| Crystal | Theory | Remark | Ti-Cl distance in the transition state (breaking bond) [Å] | Al-Cl distance in the transition state (forming bond) [Å] | Magnitude of the transition state's imaginary frequency (rigid slab) [cm-1] | Net Bader charge on the adsorbate in the transition state [e] |
|---|---|---|---|---|---|---|
| reaction of adsorbed Al(C2H5)2 with adsorbed TiCl4 to give adsorbed Al(C2H5)2Cl and adsorbed TiCl3 on Al-terminated γ-TiAl(110) | rev-vdW-DF2 | the program warned about an electronic state; a reactant or product has no intact minimum | 4.00 | 3.26 | 57 | -2.30 |